Simulation summary

1. AgSbO3 (space group C2/m): DFT (r2SCAN) highest phonon frequency 669 cm-1, highest longitudinal phonon frequency at gamma 656 cm-1, mean phonon frequency 337 cm-1, Debye temperature of the mean phonon frequency 646 K, widest phonon gap 94 cm-1, zero point energy 62.6 meV/atom
2. La₂MgPdO₆ (space group P2₁/c, no. 14): DFT (r2SCAN) highest phonon frequency 676 cm-1, highest longitudinal phonon frequency at gamma 671 cm-1, mean phonon frequency 329 cm-1, Debye temperature of the mean phonon frequency 631 K, widest phonon gap 47 cm-1, zero point energy 61.2 meV/atom
3. BaSiO₃ (barium metasilicate) (space group C2/c, no. 15): DFT (r2SCAN) highest phonon frequency 1118 cm-1, mean phonon frequency 418 cm-1, Debye temperature of the mean phonon frequency 802 K, widest phonon gap 168 cm-1, zero point energy 77.7 meV/atom, isochoric specific heat at 298 K 0.414 J/(g K)
4. ZnCN₂ (zinc cyanamide) (space group R3̄m, no. 166): DFT (r2SCAN) highest phonon frequency 2252 cm-1, highest longitudinal phonon frequency at gamma 2247 cm-1, mean phonon frequency 543 cm-1, Debye temperature of the mean phonon frequency 1043 K, widest phonon gap 650 cm-1, zero point energy 101.1 meV/atom